compound & space group & method & result \\
\hline
SrSb2F12 & P-1 & r2SCAN+rVV10 & 44 component of the elastic stiffness tensor in Voigt notation 22.1 GPa; 55 component of the elastic stiffness tensor in Voigt notation 15.8 GPa; 66 component of the elastic stiffness tensor in Voigt notation 19.2 GPa; 14 component of the elastic stiffness tensor in Voigt notation -5.3 GPa; 15 component of the elastic stiffness tensor in Voigt notation 5.3 GPa; 16 component of the elastic stiffness tensor in Voigt notation -3.5 GPa \\
Mo5 Ti4 & C2/m & r2SCAN & 11 component of the elastic stiffness tensor in Voigt notation 279 GPa; 12 component of the elastic stiffness tensor in Voigt notation 153 GPa; 13 component of the elastic stiffness tensor in Voigt notation 130 GPa; 22 component of the elastic stiffness tensor in Voigt notation 240 GPa; 23 component of the elastic stiffness tensor in Voigt notation 151 GPa; 33 component of the elastic stiffness tensor in Voigt notation 282 GPa \\
Hf3 Mg1 Pd12 & P4/mmm & r2SCAN & 11 component of the elastic stiffness tensor in Voigt notation 257 GPa; 12 component of the elastic stiffness tensor in Voigt notation 138 GPa; 13 component of the elastic stiffness tensor in Voigt notation 137 GPa; 33 component of the elastic stiffness tensor in Voigt notation 246 GPa; 44 component of the elastic stiffness tensor in Voigt notation 101 GPa; 66 component of the elastic stiffness tensor in Voigt notation 104 GPa \\
Ga2 P2 Sr1 & R-3m & r2SCAN & 11 component of the elastic stiffness tensor in Voigt notation 140 GPa; 12 component of the elastic stiffness tensor in Voigt notation 28.2 GPa; 13 component of the elastic stiffness tensor in Voigt notation 33.8 GPa; 33 component of the elastic stiffness tensor in Voigt notation 128 GPa; 44 component of the elastic stiffness tensor in Voigt notation 51.1 GPa; 14 component of the elastic stiffness tensor in Voigt notation 20.2 GPa \\
Hf1 La2 O5 & C2/c & r2SCAN & 46 component of the elastic stiffness tensor in Voigt notation -18.6 GPa \\
Nb2 Ru1 Zn3 & P6_3/mmc & r2SCAN & 11 component of the elastic stiffness tensor in Voigt notation 269 GPa; 12 component of the elastic stiffness tensor in Voigt notation 154 GPa; 13 component of the elastic stiffness tensor in Voigt notation 115 GPa; 33 component of the elastic stiffness tensor in Voigt notation 282 GPa; 44 component of the elastic stiffness tensor in Voigt notation 96.2 GPa \\
Ag3BiSb2S6 & P-1 & r2SCAN & 24 component of the elastic stiffness tensor in Voigt notation 4.3 GPa; 25 component of the elastic stiffness tensor in Voigt notation 0.3 GPa; 26 component of the elastic stiffness tensor in Voigt notation -1.4 GPa; 34 component of the elastic stiffness tensor in Voigt notation 1.2 GPa; 35 component of the elastic stiffness tensor in Voigt notation 0.7 GPa; 36 component of the elastic stiffness tensor in Voigt notation -1.0 GPa \\
K1 Na1 Te1 & Pnma & r2SCAN+rVV10 & 11 component of the elastic stiffness tensor in Voigt notation 33.2 GPa; 12 component of the elastic stiffness tensor in Voigt notation 13.1 GPa; 13 component of the elastic stiffness tensor in Voigt notation 10.6 GPa; 22 component of the elastic stiffness tensor in Voigt notation 38.2 GPa; 23 component of the elastic stiffness tensor in Voigt notation 18.2 GPa; 33 component of the elastic stiffness tensor in Voigt notation 29.7 GPa \\
Ge3 Hf5 & P6_3/mcm & r2SCAN & 11 component of the elastic stiffness tensor in Voigt notation 268 GPa; 12 component of the elastic stiffness tensor in Voigt notation 112 GPa; 13 component of the elastic stiffness tensor in Voigt notation 58.9 GPa; 33 component of the elastic stiffness tensor in Voigt notation 276 GPa; 44 component of the elastic stiffness tensor in Voigt notation 72.1 GPa \\
Ag1 In5 Zr4 & P4/mmm & r2SCAN & 11 component of the elastic stiffness tensor in Voigt notation 160 GPa; 12 component of the elastic stiffness tensor in Voigt notation 50.5 GPa; 13 component of the elastic stiffness tensor in Voigt notation 80.9 GPa; 33 component of the elastic stiffness tensor in Voigt notation 128 GPa; 44 component of the elastic stiffness tensor in Voigt notation 68.8 GPa; 66 component of the elastic stiffness tensor in Voigt notation 32.0 GPa \\
Cu1 P2 Pd1 Sr2 & P-6m2 & r2SCAN & 11 component of the elastic stiffness tensor in Voigt notation 160 GPa; 12 component of the elastic stiffness tensor in Voigt notation 66.6 GPa; 13 component of the elastic stiffness tensor in Voigt notation 35.0 GPa; 33 component of the elastic stiffness tensor in Voigt notation 114 GPa; 44 component of the elastic stiffness tensor in Voigt notation 38.1 GPa \\
O6 Pb1 Ti2 & C2/m & r2SCAN & 11 component of the elastic stiffness tensor in Voigt notation 243 GPa; 12 component of the elastic stiffness tensor in Voigt notation 122 GPa; 13 component of the elastic stiffness tensor in Voigt notation 102 GPa; 22 component of the elastic stiffness tensor in Voigt notation 316 GPa; 23 component of the elastic stiffness tensor in Voigt notation 103 GPa; 33 component of the elastic stiffness tensor in Voigt notation 238 GPa \\